cubic beryllium telluride (F-43m), (001) in-plane biaxial strain of +1.6% | GFN1-xTB (tight binding) | cell volume per atom 22 Å3/atom